Simulation summary

cubic perovskite BiAlO$_3$ (No. 221); MACE-MPA-0+D3(BJ) (machine-learned potential); structural energy difference relative to the R3c form: 62.08 meV per atom
TaNbC2 (P-6m2), -2.4% biaxial strain in the (11-20) plane; GGA-PBE; volume per atom: 11.3 Å3/atom
HfSi$_2$CGe$_2$ (No. 156); GGA-PBE; mean density of states in a window of roughly ±0.2 eV centred on E$_F$: 0.401 states/eV per atom
Mo3ReS8 (#44), at 2 gigapascals; PBE+D3(BJ); a: 3.115 angstrom; b lattice parameter: 23.58 angstrom; c: 5.414 angstrom; mass density: 6.101 g/cm³; average nearest-neighbor distance: 2.387 angstrom; shortest Re–X distance (X in the first shell): 2.368 angstrom